Simulation summary

When Ga2Se2Te [I41md, no. 109] (-1.5% biaxial strain in the (110) plane) is calculated with hybrid DFT (HSE06), the lowest optical phonon at the zone centre (negative if imaginary) is 43.07 cm⁻¹.
We ran DFT (r2SCAN) on NiGaO3 [P63/mmc] (-1% biaxial strain in the (11-20) plane) and found that its density of states within about 0.2 eV of the Fermi level is 0.256 states/eV per atom, its spin polarisation near the Fermi level is 100 %, its largest spin moment on one atom is 1.020 μB, its energy relative to the unstrained cell is 0.928 meV/atom and its mean in-plane stress, positive in tension is -1.918 GPa.
We ran vdW-DF3-opt2 on VMo2W3 [P4/mmm] and found that its density of states within about 0.2 eV of the Fermi level is 0.502 states/eV per atom.
We ran DFT (PBEsol) on Pt2B [Pnnm] (remark: without LO-TO splitting) and found that its top optical phonon is 604 cm-1.